DFT results

Task: estimate the LAK on r2SCAN geometries result for an O atom (bonded to 2 In, 1 Ga and 1 Zn at 1.84 to 2.27 Å) in a-InGaZnO4 (defect-free quenched configuration #4) (remark: such values missed their lab check; a learned potential made the glass).
Answer: quadrupole coupling C_Q of ¹⁷O -2.77 MHz